According to HSE06 ΔSCF on r²SCAN geometries, an O atom (neighbours Ga at 1.82 Å (which has 4 O), Zn at 1.99 Å (4 O), In at 2.10 Å (5 O)) in amorphous InGaZnO4 with a low mass density of 5.53 g cm⁻³ (pristine, quenched model 2) (remark: not checked against measurements; a learned potential made the glass) has a ΔEB(O 1s) with respect to the pristine-film O average of -0.58 eV.